DFT results

We ran r2SCAN with half a core hole on an O atom (neighbours Ga at 1.82 Å (which has 5 O), Ga at 1.85 Å (5 O)) in In-Ga-O in the amorphous phase (In:Ga at. ratio 1:5) (defect-free, quenched sample 5, 1 eV broadening, energy scale calibrated to ZnO's measured peak) (remark: not checked against measurements; a learned potential made the glass) and found that its maximum cross-section σ_max of the 1st of 3 O K-edge absorption peaks is 1.32 Mb, its oxygen K-edge photoabsorption cross section at peak 2 of 3 is 0.83 Mb and its photoabsorption cross-section σ at the 3rd of 3 O K-edge peaks is 0.58 Mb.

When an O atom (neighbours Ga at 1.86 Å (which has 5 O), Ga at 1.87 Å (6 O), In at 2.15 Å (6 O)) in amorphous In-Ga oxide (In:Ga = 2:1) (defect-free, quenched sample 4, 1 eV broadening, energy scale calibrated to ZnO's measured peak) is calculated with LAK with a full core hole on r2SCAN geometries (remark: not checked against measurements; a learned potential made the glass), the maximum cross-section σ_max of the 1st of 2 O K-edge absorption peaks is 0.96 Mb and the oxygen K-edge photoabsorption cross section at peak 2 of 2 is 0.85 Mb.

We ran r2SCAN with a full core hole on an O atom (neighbours Ga at 1.80 Å (which has 4 O), Ga at 1.84 Å (4 O), Zn at 1.96 Å (4 O)) in amorphous Ga-Zn oxide (Ga:Zn = 1:1) (defect-free, quenched sample 5, 1 eV broadening, energy scale calibrated to ZnO's measured peak) (remark: not checked against measurements; a learned potential made the glass) and found that its maximum cross-section σ_max of the 1st of 2 O K-edge absorption peaks is 1.17 Mb and its oxygen K-edge photoabsorption cross section at peak 2 of 2 is 0.73 Mb.

We ran r2SCAN with a full core hole on an O atom (neighbours Zn at 2.06 Å (which has 4 O), In at 2.16 Å (5 O), In at 2.20 Å (6 O), In at 2.22 Å (6 O)) in amorphous InGaZnO_x (In/Ga/Zn molar ratio 2/1/1) (defect-free, quenched sample 7, 1 eV broadening, energy scale calibrated to ZnO's measured peak) (remark: not checked against measurements; a learned potential made the glass) and found that its maximum cross-section σ_max of the 1st of 3 O K-edge absorption peaks is 0.88 Mb, its oxygen K-edge photoabsorption cross section at peak 2 of 3 is 0.92 Mb and its photoabsorption cross-section σ at the 3rd of 3 O K-edge peaks is 0.66 Mb.

We ran r2SCAN with a full core hole on an O atom (neighbours Zn at 1.88 Å (which has 4 O), In at 2.10 Å (5 O), In at 2.13 Å (5 O)) in amorphous In-Zn oxide (In:Zn = 1:2) (defect-free, quenched sample 4, 1 eV broadening, energy scale calibrated to ZnO's measured peak) (remark: not checked against measurements; a learned potential made the glass) and found that its maximum cross-section σ_max of the 1st of 2 O K-edge absorption peaks is 1.11 Mb and its oxygen K-edge photoabsorption cross section at peak 2 of 2 is 0.63 Mb.

When an O atom (neighbours In at 2.07 Å (which has 5 O), In at 2.07 Å (5 O), In at 2.14 Å (5 O)) in amorphous In-Zn oxide (In:Zn = 5:1) (defect-free, quenched sample 2, 1 eV broadening, energy scale calibrated to ZnO's measured peak) is calculated with r2SCAN with a full core hole (remark: not checked against measurements; a learned potential made the glass), the maximum cross-section σ_max of the 1st of 3 O K-edge absorption peaks is 1.05 Mb, the oxygen K-edge photoabsorption cross section at peak 2 of 3 is 0.82 Mb and the photoabsorption cross-section σ at the 3rd of 3 O K-edge peaks is 0.44 Mb.

We ran r2SCAN with half a core hole on an O atom (neighbours Zn at 1.83 Å (which has 3 O), Ga at 1.85 Å (4 O), Ga at 2.15 Å (5 O)) in underdense amorphous InGaZnO4 of density 4.75 g/cm³ (defect-free, quenched sample 8, 1 eV broadening, energy scale calibrated to ZnO's measured peak) (remark: not checked against measurements; a learned potential made the glass) and found that its maximum cross-section σ_max of the 1st of 4 O K-edge absorption peaks is 0.97 Mb, its oxygen K-edge photoabsorption cross section at peak 2 of 4 is 0.79 Mb, its photoabsorption cross-section σ at the 3rd of 4 O K-edge peaks is 0.89 Mb and its peak absorption cross section σ_peak at the oxygen K edge (4th peak out of 4) is 0.58 Mb.

We ran LAK with a full core hole on r2SCAN geometries on an O atom (neighbours Ga at 1.90 Å (which has 4 O), Ga at 1.99 Å (4 O), In at 2.26 Å (6 O), In at 2.41 Å (6 O)) in amorphous InGaZnO_x (In/Ga/Zn molar ratio 3/2/1) (defect-free, quenched sample 3, 1 eV broadening, energy scale calibrated to ZnO's measured peak) (remark: not checked against measurements; a learned potential made the glass) and found that its maximum cross-section σ_max of the 1st of 2 O K-edge absorption peaks is 1.21 Mb and its oxygen K-edge photoabsorption cross section at peak 2 of 2 is 1.05 Mb.

When an O atom (of a hydroxyl; neighbours In at 2.25 Å (which has 6 O), In at 2.27 Å (6 O), In at 2.28 Å (6 O); H at 0.983 Å; 0.98 Å from the defect) at interstitial H (charge +1; as a hydroxyl; nearest metals In at 2.8 Å, In at 2.9 Å, In at 2.9 Å, In at 3.0 Å and In at 3.0 Å) in amorphous In-Ga-Zn oxide (In:Ga:Zn = 10:1:1) (1 eV broadening, energy scale calibrated to ZnO's measured peak) is calculated with r2SCAN with half a core hole (remark: not checked against measurements; a learned potential made the glass; includes a lasting rearrangement of the glass), the maximum cross-section σ_max of the 1st of 3 O K-edge absorption peaks is 0.80 Mb, the oxygen K-edge photoabsorption cross section at peak 2 of 3 is 1.19 Mb and the photoabsorption cross-section σ at the 3rd of 3 O K-edge peaks is 0.75 Mb.

We ran LAK with a full core hole on r2SCAN geometries on an O atom (neighbours Ga at 1.81 Å (which has 4 O), Zn at 2.01 Å (4 O), Zn at 2.06 Å (5 O), In at 2.24 Å (7 O)) in amorphous InGaZnO_x (In/Ga/Zn molar ratio 1/2/1) (defect-free, quenched sample 5, 1 eV broadening, energy scale calibrated to ZnO's measured peak) (remark: not checked against measurements; a learned potential made the glass) and found that its maximum cross-section σ_max of the 1st of 3 O K-edge absorption peaks is 0.67 Mb, its oxygen K-edge photoabsorption cross section at peak 2 of 3 is 1.01 Mb and its photoabsorption cross-section σ at the 3rd of 3 O K-edge peaks is 0.82 Mb.

When an O atom (neighbours Ga at 1.86 Å (which has 4 O), Ga at 1.87 Å (4 O), In at 2.10 Å (4 O)) in In-Ga-O in the amorphous phase (In:Ga at. ratio 1:2) (defect-free, quenched sample 7, 1 eV broadening, energy scale calibrated to ZnO's measured peak) is calculated with LAK with a full core hole on r2SCAN geometries (remark: not checked against measurements; a learned potential made the glass), the maximum cross-section σ_max of the 1st of 3 O K-edge absorption peaks is 1.15 Mb, the oxygen K-edge photoabsorption cross section at peak 2 of 3 is 0.99 Mb and the photoabsorption cross-section σ at the 3rd of 3 O K-edge peaks is 0.47 Mb.

When an O atom (neighbours Ga at 1.89 Å (which has 6 O), Ga at 1.89 Å (4 O), Ga at 1.94 Å (4 O)) in Ga-Zn-O in the amorphous phase (Ga:Zn at. ratio 5:1) (defect-free, quenched sample 6, 1 eV broadening, energy scale calibrated to ZnO's measured peak) is calculated with r2SCAN with half a core hole (remark: not checked against measurements; a learned potential made the glass), the maximum cross-section σ_max of the 1st of 4 O K-edge absorption peaks is 1.14 Mb, the oxygen K-edge photoabsorption cross section at peak 2 of 4 is 1.08 Mb, the photoabsorption cross-section σ at the 3rd of 4 O K-edge peaks is 0.91 Mb and the peak absorption cross section σ_peak at the oxygen K edge (4th peak out of 4) is 0.50 Mb.

When an O atom (neighbours Zn at 1.89 Å (which has 4 O), Zn at 1.90 Å (4 O), Zn at 2.05 Å (4 O), Zn at 2.05 Å (4 O)) in amorphous In-Ga-Zn oxide (In:Ga:Zn = 1:3:6) (defect-free, quenched sample 7, 1 eV broadening, energy scale calibrated to ZnO's measured peak) is calculated with LAK with a full core hole on r2SCAN geometries (remark: not checked against measurements; a learned potential made the glass), the maximum cross-section σ_max of the 1st of 3 O K-edge absorption peaks is 1.03 Mb, the oxygen K-edge photoabsorption cross section at peak 2 of 3 is 0.84 Mb and the photoabsorption cross-section σ at the 3rd of 3 O K-edge peaks is 0.57 Mb.

When an O atom (neighbours Zn at 1.96 Å (which has 4 O), Zn at 2.04 Å (4 O), Zn at 2.05 Å (4 O), In at 2.14 Å (5 O); 2.43 Å from the defect) at an O vacancy (charge +2; the missing O was bonded to 1 In and 3 Zn; nearest metals Zn at 1.8 Å, Zn at 2.0 Å, Zn at 2.2 Å, In at 2.4 Å and Ga at 3.5 Å) in amorphous InGaZnO_x (In/Ga/Zn molar ratio 1/1/4) (1 eV broadening, energy scale calibrated to ZnO's measured peak) is calculated with r2SCAN with a full core hole (remark: not checked against measurements; a learned potential made the glass), the maximum cross-section σ_max of the 1st of 2 O K-edge absorption peaks is 1.27 Mb and the oxygen K-edge photoabsorption cross section at peak 2 of 2 is 0.58 Mb.

We ran r2SCAN with a full core hole on an O atom (neighbours In at 2.05 Å (which has 5 O), In at 2.11 Å (6 O), In at 2.12 Å (5 O)) in In-Ga-O in the amorphous phase (In:Ga at. ratio 3:1) (defect-free, quenched sample 8, 1 eV broadening, energy scale calibrated to ZnO's measured peak) (remark: not checked against measurements; a learned potential made the glass) and found that its maximum cross-section σ_max of the 1st of 5 O K-edge absorption peaks is 1.13 Mb, its oxygen K-edge photoabsorption cross section at peak 2 of 5 is 0.88 Mb, its photoabsorption cross-section σ at the 3rd of 5 O K-edge peaks is 0.53 Mb, its peak absorption cross section σ_peak at the oxygen K edge (4th peak out of 5) is 0.48 Mb and its peak absorption cross section σ_peak at the oxygen K edge (5th peak out of 5) is 0.50 Mb.

When an O atom (neighbours Zn at 1.92 Å (which has 4 O), Zn at 1.93 Å (4 O), In at 2.05 Å (6 O)) in amorphous InGaZnO_x (In/Ga/Zn molar ratio 1/3/2) (defect-free, quenched sample 6, 1 eV broadening, energy scale calibrated to ZnO's measured peak) is calculated with r2SCAN with a full core hole (remark: not checked against measurements; a learned potential made the glass), the maximum cross-section σ_max of the 1st of 4 O K-edge absorption peaks is 0.98 Mb, the oxygen K-edge photoabsorption cross section at peak 2 of 4 is 0.80 Mb, the photoabsorption cross-section σ at the 3rd of 4 O K-edge peaks is 0.70 Mb and the peak absorption cross section σ_peak at the oxygen K edge (4th peak out of 4) is 0.60 Mb.

When an O atom (neighbours In at 2.11 Å (which has 5 O), In at 2.17 Å (6 O), In at 2.26 Å (5 O), Zn at 2.27 Å (5 O)) in In-Zn-O in the amorphous phase (In:Zn at. ratio 2:1) (defect-free, quenched sample 5, 1 eV broadening, energy scale calibrated to ZnO's measured peak) is calculated with r2SCAN with a full core hole (remark: not checked against measurements; a learned potential made the glass), the maximum cross-section σ_max of the 1st of 2 O K-edge absorption peaks is 0.98 Mb and the oxygen K-edge photoabsorption cross section at peak 2 of 2 is 0.84 Mb.

We ran r2SCAN with a full core hole on the mean spectrum of 8 random O atoms in Ga-Zn-O in the amorphous phase (Ga:Zn at. ratio 2:1) (defect-free, quenched sample 5, 1 eV broadening, energy scale calibrated to ZnO's measured peak) (remark: not checked against measurements; a learned potential made the glass) and found that its maximum cross-section σ_max of the 1st of 2 O K-edge absorption peaks is 1.11 Mb and its oxygen K-edge photoabsorption cross section at peak 2 of 2 is 0.99 Mb.

We ran r2SCAN with half a core hole on an O atom (neighbours Ga at 1.82 Å (which has 5 O), Ga at 1.82 Å (4 O), Ga at 1.93 Å (5 O)) in amorphous Ga2O3 (defect-free, quenched sample 7, 1 eV broadening, energy scale calibrated to ZnO's measured peak) (remark: not checked against measurements; a learned potential made the glass) and found that its maximum cross-section σ_max of the 1st of 3 O K-edge absorption peaks is 0.94 Mb, its oxygen K-edge photoabsorption cross section at peak 2 of 3 is 1.05 Mb and its photoabsorption cross-section σ at the 3rd of 3 O K-edge peaks is 0.94 Mb.

We ran r2SCAN with half a core hole on an O atom (neighbours Zn at 2.05 Å (which has 4 O), Zn at 2.06 Å (4 O), In at 2.14 Å (6 O), In at 2.16 Å (6 O)) in amorphous InGaZnO_x (In/Ga/Zn molar ratio 2/1/3) (defect-free, quenched sample 4, 1 eV broadening, energy scale calibrated to ZnO's measured peak) (remark: not checked against measurements; a learned potential made the glass) and found that its maximum cross-section σ_max of the 1st of 3 O K-edge absorption peaks is 1.07 Mb, its oxygen K-edge photoabsorption cross section at peak 2 of 3 is 1.08 Mb and its photoabsorption cross-section σ at the 3rd of 3 O K-edge peaks is 0.70 Mb.

When an O atom (neighbours Ga at 1.82 Å (which has 4 O), Zn at 1.92 Å (4 O), Zn at 1.93 Å (4 O); 2.99 Å from the defect) at an O vacancy (charge 0; the missing O was bonded to 4 Zn; nearest metals Zn at 1.5 Å, Zn at 1.5 Å, Zn at 1.8 Å, Ga at 2.9 Å and Zn at 3.0 Å) in amorphous Ga-Zn oxide (Ga:Zn = 1:2) (1 eV broadening, energy scale calibrated to ZnO's measured peak) is calculated with r2SCAN with a full core hole (remark: not checked against measurements; a learned potential made the glass), the O K-edge peak absorption cross section (single peak) is 1.12 Mb.

When an O atom (neighbours Zn at 1.90 Å (which has 4 O), Zn at 2.04 Å (4 O), In at 2.14 Å (5 O), In at 2.39 Å (6 O)) in amorphous In-Ga-Zn oxide (In:Ga:Zn = 1:1:2) (defect-free, quenched sample 8, 1 eV broadening, energy scale calibrated to ZnO's measured peak) is calculated with r2SCAN with half a core hole (remark: not checked against measurements; a learned potential made the glass), the maximum cross-section σ_max of the 1st of 5 O K-edge absorption peaks is 1.08 Mb, the oxygen K-edge photoabsorption cross section at peak 2 of 5 is 0.95 Mb, the photoabsorption cross-section σ at the 3rd of 5 O K-edge peaks is 0.89 Mb, the peak absorption cross section σ_peak at the oxygen K edge (4th peak out of 5) is 0.78 Mb and the peak absorption cross section σ_peak at the oxygen K edge (5th peak out of 5) is 0.62 Mb.

When an O atom (neighbours Zn at 2.01 Å (which has 4 O), Zn at 2.01 Å (4 O), Zn at 2.02 Å (4 O), Zn at 2.06 Å (4 O)) in amorphous Ga-Zn oxide (Ga:Zn = 1:5) (defect-free, quenched sample 4, 1 eV broadening, energy scale calibrated to ZnO's measured peak) is calculated with r2SCAN with a full core hole (remark: not checked against measurements; a learned potential made the glass), the maximum cross-section σ_max of the 1st of 2 O K-edge absorption peaks is 1.27 Mb and the oxygen K-edge photoabsorption cross section at peak 2 of 2 is 0.43 Mb.

We ran r2SCAN with a full core hole on an O atom (neighbours Ga at 2.01 Å (which has 5 O), In at 2.04 Å (5 O), Ga at 2.08 Å (5 O), Ga at 2.18 Å (5 O)) in amorphous InGaZnO_x (In/Ga/Zn molar ratio 2/3/1) (defect-free, quenched sample 1, 1 eV broadening, energy scale calibrated to ZnO's measured peak) (remark: not checked against measurements; a learned potential made the glass) and found that its maximum cross-section σ_max of the 1st of 3 O K-edge absorption peaks is 1.27 Mb, its oxygen K-edge photoabsorption cross section at peak 2 of 3 is 0.68 Mb and its photoabsorption cross-section σ at the 3rd of 3 O K-edge peaks is 0.54 Mb.